- Ag4GaAl7 in P-3m1, No. 164: r2SCAN meta-GGA 400–700 nm absorption cross section per volume of a sphere in water in the small-particle limit 7.5 μm²/μm³, 700–1350 nm absorption cross section per volume of a sphere in water in the small-particle limit 1.6 μm²/μm³
- Fr2TlBiI6 in Fm-3m, No. 225: r²SCAN+rVV10 bandgap pressure coefficient αP -325 meV/GPa, calculated dE_g/d ln V 5.07 eV, calculated aV (lowest direct gap) 5.07 eV, bulk modulus 15.6 GPa
- Pt2InGe in Pbcm, No. 57: r2SCAN meta-GGA calculated E_gap 0.00 eV
- Cs3CaMg2Br9 in P-3m1: r²SCAN+rVV10 closest Mg–Br contact distance 2.65 angstrom, closest Ca–Br contact distance 2.83 angstrom, closest Cs–Br contact distance 3.83 angstrom